BaMnRuP<sub>2</sub> (space group I-4m2); SevenNet-l3i5 (machine-learned potential) (remark: without LO-TO splitting); highest optical phonon frequency at Γ: 391 cm-1
CdZn<sub>5</sub>SeTe<sub>5</sub> (space group P3m1), O<sub>i</sub> (q = 0) defect, 48-atom supercell, referenced to the pure elements; MACE-MPA-0 (machine-learned potential); energy of formation: -0.33 eV